compound  system  functional  remark  result
amorphous Ga-Zn-O with Ga:Zn = 1:5  Zn atom (bonded to 3 O and 1 H; to 4 O without the defect; 1.59 Å from the defect) at an O vacancy holding two H (charge 0; as two H on metals; the missing O was bonded to 4 Zn; nearest metals Zn at 1.6 Å, Zn at 2.1 Å, Zn at 2.1 Å, Zn at 2.7 Å and Zn at 3.5 Å)  LAK on r²SCAN geometries  such values missed their lab check; a learned potential made the glass; includes a lasting rearrangement of the glass  nuclear quadrupole coupling constant C_Q of ⁶⁷Zn -21.4 MHz
amorphous In-Zn-O with In:Zn = 1:5  Zn atom (bonded to 4 O; 3.86 Å from the defect) at an O vacancy holding one H (charge +1; as H on metal; the missing O was bonded to 4 Zn; nearest metals Zn at 1.9 Å, Zn at 2.0 Å, Zn at 2.1 Å, Zn at 2.1 Å and Zn at 3.5 Å)  r2SCAN  such values missed their lab check; a learned potential made the glass  nuclear quadrupole coupling constant C_Q of ⁶⁷Zn 14.7 MHz; quadrupolar asymmetry parameter η_Q 0.45